Simulation summary

At the GGA-PBE level, BeNi (space group Pm-3m) shows an a of 2.611 Å, a density ρ of 6.317 g/cm3 and a mean nearest-neighbour (NN) spacing of 2.261 Å. Measurements on it find a = 2.603 Å (B2 (CsCl type)) and a density of 6.252 g/cm³ (X-ray density).
According to GGA-PBE, CuBiSbCl (space group R3m) (pressurized to 1 GPa) has an a of 4.069 Å, a lattice constant c of 25.45 Å, a density ρ of 5.866 g/cm3, a mean nearest-neighbour (NN) spacing of 2.581 Å and an avg. 1NN shell distance (Sb site) of 2.557 Å.
According to GGA-PBEsol, a 2D sheet of SnGeSe₄ has an a of 3.690 Å, a unit-cell parameter b of 6.390 Å, a mean nearest-neighbour (NN) spacing of 2.590 Å, a z_max − z_min of the atomic positions of 3.121 Å, a smallest first-neighbour distance of germanium of 2.561 Å and a longest Ge–neighbour distance in the first coordination sphere of 2.586 Å.
At the GGA-PBE level, barium silver zirconium telluride (BaAg₂ZrTe₄) (space group Cmm2) (pressurized to 4 GPa) shows an a of 8.645 Å, a unit-cell parameter b of 10.18 Å, a lattice constant c of 5.592 Å, a density ρ of 6.444 g/cm3 and a mean nearest-neighbour (NN) spacing of 2.821 Å.
According to r²SCAN, hafnium titanium nitride (Hf₃TiN₄) (space group Pmm2) (uniaxially strained by -0.75% along [001]) has an a of 3.100 Å, a unit-cell parameter b of 5.358 Å, a lattice constant c of 5.308 Å, a density ρ of 12.04 g/cm3, a mean nearest-neighbour (NN) spacing of 2.213 Å and a smallest first-neighbour distance of titanium of 2.203 Å.
According to DFT-LDA, Sc3InN4 (space group Pm-3m) has an a of 4.479 Å, a density ρ of 5.650 g/cm3 and a mean nearest-neighbour (NN) spacing of 2.239 Å.
At the GGA-PBE level, magnesium zinc oxide (MgZnO₂) (space group P3m1) (P3m1 site ordering, fraction of unlike pairs = 50%) shows an a of 3.298 Å, a lattice constant c of 15.61 Å, a density ρ of 4.122 g/cm3 and a mean nearest-neighbour (NN) spacing of 1.995 Å.
According to PBE+U, the Eu-Co-Tl compound EuCoTl (space group Pnma) has an a of 7.571 Å, a unit-cell parameter b of 4.432 Å and a lattice constant c of 8.441 Å.
According to GGA-PBEsol, lithium iron oxide (Li₂FeO₃) (space group C2/m) (-2% biaxial strain parallel to (001)) has an a of 4.766 Å, a unit-cell parameter b of 8.247 Å, a lattice constant c of 4.983 Å, a density ρ of 4.216 g/cm3, a mean nearest-neighbour (NN) spacing of 1.912 Å and a smallest first-neighbour distance of lithium of 1.973 Å.
According to GGA-PBEsol, cadmium mercury zinc sulfide (Cd₂HgZnS₄) (space group P3m1) (uniaxially strained by -2% along [112̄0]) has an a of 4.049 Å, a lattice constant c of 13.38 Å, a density ρ of 5.495 g/cm3, a mean nearest-neighbour (NN) spacing of 2.446 Å, a smallest first-neighbour distance of cadmium of 2.500 Å and a longest Cd–neighbour distance in the first coordination sphere of 2.521 Å.
According to GGA-PBEsol, zinc metasilicate (space group Imm2) (+2% biaxial strain parallel to (010)) has an a of 2.806 Å, a unit-cell parameter b of 10.72 Å, a lattice constant c of 5.985 Å, a density ρ of 5.218 g/cm3, a mean nearest-neighbour (NN) spacing of 1.849 Å and a smallest first-neighbour distance of oxygen of 1.794 Å. Experiment gives unstrained ZnSiO3 (ilmenite, R-3) a density of 5.253 g/cm³ (X-ray density, powder X-ray diffraction).
According to GGA-PBE, Sr₂SiN₂Cl₂ (space group C2/m) has an a of 10.86 Å, a unit-cell parameter b of 4.245 Å, a lattice constant c of 7.204 Å, a density ρ of 3.087 g/cm3, a mean nearest-neighbour (NN) spacing of 2.278 Å and a β (conventional cell) of 101.7 °.
According to GGA-PBEsol, rocksalt lead selenide (space group Fm3̄m) (+0.5% biaxial strain parallel to (111)) has an a of 6.112 Å, a density ρ of 8.325 g/cm3, a mean nearest-neighbour (NN) spacing of 3.056 Å, a smallest first-neighbour distance of selenium of 3.056 Å, a longest Se–neighbour distance in the first coordination sphere of 3.056 Å and a strain along the (111) plane normal of -0.545 %. In experiments on unstrained PbSe (NaCl type, Fm-3m), the density is 8.274 g/cm³ (300 K). In experiments on unstrained PbSe (cubic, Fm-3m), a = 6.124 Å (299 K).
According to r²SCAN, Si₇C₆Ge (space group Cm) (pressurized to 2 GPa) has an a of 11.00 Å, a unit-cell parameter b of 3.084 Å, a lattice constant c of 9.813 Å, a density ρ of 3.431 g/cm3, a mean nearest-neighbour (NN) spacing of 1.840 Å and a smallest first-neighbour distance of silicon of 1.836 Å.
At the r²SCAN level, zirconium titanium vanadium silicide (ZrTiV₂Si₄) (space group Pmm2) shows an a of 3.536 Å, a unit-cell parameter b of 7.257 Å, a lattice constant c of 4.665 Å, a density ρ of 4.901 g/cm3 and a mean nearest-neighbour (NN) spacing of 2.515 Å.
According to GGA-PBEsol, silica (space group I4₁/amd) has an a of 3.503 Å, a lattice constant c of 8.448 Å, a density ρ of 3.850 g/cm3 and a mean nearest-neighbour (NN) spacing of 1.763 Å. Experiment gives SiO2 (hexagonal) a density of 2650 kg/m³ (298 K).